Simulation summary

In2Al2NAs3 in P-4m2 / DFT (r2SCAN) / lattice constant a 3.976 Å / lattice constant c 11.16 Å / density 4.919 g/cm³ / mean distance to the nearest neighbour 2.371 Å
CuAl8 in I4/mmm, tetragonal, -1% biaxial strain in the (001) plane / DFT (r2SCAN) / lattice constant a 8.297 Å / lattice constant c 3.959 Å / density 3.405 g/cm³ / mean distance to the nearest neighbour 2.716 Å / shortest distance from Cu to its first shell of neighbours 2.728 Å / longest distance from Cu to its first shell of neighbours 2.750 Å
Ti5MoFe6 in Immm, orthorhombic / DFT (PBEsol) / lattice constant a 4.133 Å / lattice constant b 5.839 Å / lattice constant c 12.39 Å / density 7.446 g/cm³ / mean distance to the nearest neighbour 2.525 Å / shortest distance from Fe to its first shell of neighbours 2.523 Å
Fe3Ni7 in C2/m, monoclinic / DFT (r2SCAN) / lattice constant a 12.76 Å / lattice constant b 3.533 Å / lattice constant c 4.964 Å / density 8.781 g/cm³ / mean distance to the nearest neighbour 2.463 Å / β of the conventional cell 102.1 °
Pt3Ni4Cu in I4/mmm, tetragonal / DFT (PBEsol) / lattice constant a 3.733 Å / lattice constant c 14.23 Å / density 14.80 g/cm³ / mean distance to the nearest neighbour 2.567 Å / shortest distance from Cu to its first shell of neighbours 2.556 Å / longest distance from Cu to its first shell of neighbours 2.640 Å
Al2TiO5 (aluminum titanate) in Pnnm, orthorhombic, +3% biaxial strain in the (010) plane / hybrid DFT (HSE06) / lattice constant a 8.069 Å / lattice constant b 8.007 Å / lattice constant c 5.986 Å / density 3.123 g/cm³ / mean distance to the nearest neighbour 1.835 Å / shortest distance from Ti to its first shell of neighbours 1.774 Å; vs experiment: unstrained Al2TiO5 (Cmcm): density 3.73 g/cm³ (298 K)
Cu2MoCl6 in R-3, rhombohedral / r2SCAN+rVV10 / lattice constant a 6.201 Å / lattice constant c 17.33 Å / density 3.762 g/cm³ / mean distance to the nearest neighbour 2.235 Å
ordered SnS0.75Se0.25 in Amm2, orthorhombic, at 6 GPa / r2SCAN+rVV10 / lattice constant a 7.941 Å / lattice constant b 4.012 Å / lattice constant c 11.03 Å / density 6.142 g/cm³ / mean distance to the nearest neighbour 2.597 Å / shortest distance from Se to its first shell of neighbours 2.683 Å
CuInSn2O6 in R3 / DFT (r2SCAN) / lattice constant a 5.405 Å / lattice constant c 14.73 Å / density 6.840 g/cm³ / mean distance to the nearest neighbour 2.047 Å / shortest distance from In to its first shell of neighbours 2.139 Å / longest distance from In to its first shell of neighbours 2.282 Å
Mg2Hg6S5Se3 in P3m1, trigonal / DFT (r2SCAN) / lattice constant a 4.225 Å / lattice constant c 27.45 Å / density 6.454 g/cm³ / mean distance to the nearest neighbour 2.551 Å / shortest distance from Se to its first shell of neighbours 2.564 Å / longest distance from Se to its first shell of neighbours 2.678 Å
Sr2ZrPt3Sb4 in P-4m2, tetragonal, -1.2% biaxial strain in the (001) plane / DFT (r2SCAN) / lattice constant a 4.559 Å / lattice constant c 11.61 Å / density 9.211 g/cm³ / mean distance to the nearest neighbour 2.873 Å / shortest distance from Pt to its first shell of neighbours 2.678 Å / longest distance from Pt to its first shell of neighbours 2.831 Å
FeMoO3F2 in Cmcm / PBE+U / lattice constant a 3.657 Å / lattice constant b 10.37 Å / lattice constant c 9.934 Å
LuAu2 in P6/mmm, +1.2% uniaxial strain along [0001] / DFT (r2SCAN) / lattice constant a 4.650 Å / lattice constant c 3.315 Å / density 15.22 g/cm³ / mean distance to the nearest neighbour 2.842 Å / shortest distance from Au to its first shell of neighbours 2.685 Å / longest distance from Au to its first shell of neighbours 2.685 Å
Co2BiSbO6 in R-3, rhombohedral, no spin / DFT (r2SCAN) / lattice constant a 5.147 Å / lattice constant c 17.36 Å / density 6.811 g/cm³ / mean distance to the nearest neighbour 2.030 Å
Yb2Eu2Bi2O in I4/mmm, +1.5% biaxial strain in the (001) plane / DFT (PBEsol) / lattice constant a 4.731 Å / lattice constant c 16.39 Å / density 9.815 g/cm³ / mean distance to the nearest neighbour 2.699 Å / shortest distance from Bi to its first shell of neighbours 3.258 Å / longest distance from Bi to its first shell of neighbours 3.369 Å
Nb3Ni4 in I4/mmm, tetragonal / DFT (r2SCAN) / lattice constant a 3.155 Å / lattice constant c 19.37 Å / density 8.846 g/cm³ / mean distance to the nearest neighbour 2.582 Å / shortest distance from Nb to its first shell of neighbours 2.579 Å / longest distance from Nb to its first shell of neighbours 3.155 Å